Calculated properties

Task: estimate the r2SCAN-D4/SMD//B3LYP-D4 with no outer waters result for the aqueous conversion of [As(H2PO4)2(OH)] (trigonal pyramidal, singlet, ligand bound by 2 phosphoryl O, protonated at phosphoryl O ×4) to [As(H2PO4)2(OH)(H2O)] (seesaw, singlet, ligand bound by 2 phosphoryl O, protonated at phosphoryl O ×4) (balanced by liquid water; ligand, in any protonation state: phosphate) (remark: not checked against measurements).
Answer: ΔG⦵ at 25 °C 13.8 kJ mol⁻¹

Task: estimate the r2SCAN on HSE06 geometries result for the B-Ga pair (B_Mg–Ga_Mg) in MgO (magnesia) (charge +1, spin 1/2, about Cs symmetry, nucleus: O with 6 Mg at 2.09 to 2.12 Å, 2.99 Å from the atom with the most spin) (remark: this charge is never the stable one; in a test radical the isotropic part was over 25% off the all-electron value).
Answer: isotropic part of the ¹⁷O hyperfine tensor -8.86 MHz and ¹⁷O anisotropic hfi parameter (A∥ − a)/2 -0.34 MHz

Task: estimate the r2SCAN result for H at a vacancy trap on the Co sublattice of CoSi (cobalt monosilicide) [P2_13] (H coordination: 2 Co + 1 Si).
Answer: ħω_min of the three H normal modes (frozen host) 83 meV, energy quantum of the second-highest of the three localised hydrogen vibrations with the host held fixed 126 meV and energy of the highest of the three local vibrational modes of H in a frozen host lattice 167 meV

Q: What does optB86b-vdW on r2SCAN geometries give for vacancy-mediated Hf diffusion in TiC (titanium monocarbide) [Fm-3m] (substitutional on the Ti site, paired with V_Ti) (remark: not checked against measurements)?
A: The Eb(solute–vacancy), with Eb > 0 for attraction is 0.11 eV.

Task: estimate the PBEsol on HSE06 geometries result for the Au-Cr pair (Au_Si–Cr_i) in Si (elemental silicon) (charge -1, spin 2, about Cs symmetry, nucleus: Au with 4 Si at 2.32 to 2.48 Å and 1 Cr at 2.59 Å, part of the defect, 2.59 Å from the atom with the most spin) (remark: not a gapped ground state in this method; sensitive to the k-mesh).
Answer: N↑ − N↓ in the atom's Voronoi cell -0.051 electrons

Task: estimate the RPBE ΔSCF on r2SCAN+rVV10 geometries result for a surface W atom (bonded to 10 W, and to Cl and Sn of the adsorbate; 0.1 Å above the adsorbate-free surface's top heavy atom; one of 2 alike) beside reacted SnCl4 (split into Sn (on W) and 4 × Cl (on W)) on clean W(110) surface (coverage 0.88 × 10¹⁴ cm⁻²) (remark: its lab check passed, but had no case like this; other products may be lower).
Answer: W 4f7/2 core-level binding energy (CLBE, Fermi-level reference, aligned to one measured peak) 31.23 eV and W 4f7/2 chemical shift referenced to the substrate's own W 4f7/2 line -0.16 eV

Task: estimate the rev-vdW-DF2 result for the band of the C-H stretch of CH bonded to two C and N (2 modes per cell) at the reacting site after the step SiH3(NiPr2) → SiH3* + NiPr2* on clean Mo(110) surface (simulation cell of 1.1 nm²) (remark: such values missed their lab check in r2SCAN+rVV10; the product may have lower forms).
Answer: intensity-weighted centroid of the harmonic frequencies 2595 1/cm

Task: estimate the r2SCAN+rVV10 result for Ge(111):H (one H atop each top-layer Ge atom) at an added H coverage of 4.8 per nm² (cell area 1.25 nm²) (remark: a rebuilt layer, which a real surface needn't reach; from a provisional projection).
Answer: average ICOHP of the intact Ge–Ge back bonds before surface modification, for a lifted surface Ge that binds 3 added H -5.29 eV and average ICOHP per intact back bond to Ge on the modified surface (raised surface Ge coordinated by 3 added H) -5.33 eV

Q: What does r2SCAN+rVV10//rev-vdW-DF2 give for the reaction Hf(NH2)Cp2Cl* → Hf(NH2)Cp2* + Cl* on Hf/N-terminated HfN(100) (remark: this method puts whole depositions too far uphill)?
A: The reaction energy relative to isolated adsorbed species, without coadsorbate interactions is -0.02 eV.

Q: What does ωB97M-V/SMD//B3LYP-D4 give for the oxidation of the Ge–Si bond in GeH(OH)2-SiH3 (a cluster model of SiGe) by aqueous H2O2 in the presence of F⁻ (3 additional explicit water molecules, 1 M preassociated etchant, stepwise oxidation) (remark: this method missed its lab check; the change with temperature is unreliable; ωB97M-V's barriers for Ge and SiGe are far above those from measured etch rates)?
A: The activation free energy at 80 °C (largest rise from the reactants or any earlier minimum) is 75.9 kJ mol⁻¹ and the common logarithm of the transition-state theory (TST) rate per bond per second with 1 molar pre-associated etchant at 80 °C is 1.6.

Task: estimate the r2SCAN+rVV10 result for a free-standing (111) film of 2 cation layers cut from polar orthorhombic (Pca21) ZrO2 (polar axis c, with 4 × (O replaced by 2 F) on each face per 46 Å² cell, faces named by its polarization as cut) (remark: not checked against measurements; the film left that phase as it relaxed, and what it became depends on the search; the phase may yet survive in DFT).
Answer: excess stress per surface in the direction of the 7.17 Å cell edge (positive values tensile) 0.28 N/m, excess in-plane normal force per unit width per face perpendicular to the 7.17 Å cell edge (positive in tension) -1.61 N/m and per-face excess shear stress magnitude along the 7.17 Å cell vector 0.08 N/m

Q: What does HSE06 on r2SCAN geometries give for the recoil ejection of Cl from the surface of GaN(0001) with θ(Cl) = 3/4 ML, 1 ML being one per top Ga (Cl atom 0.24 Å below the topmost atom, with 2 Cl-Ga bonds to the surface, recoil along the outward surface normal, 1.05 nm² cell, 0 K) (remark: not checked against measurements)?
A: The E_removal (neutral Cl to infinite separation, unrelaxed) is 4.32 eV.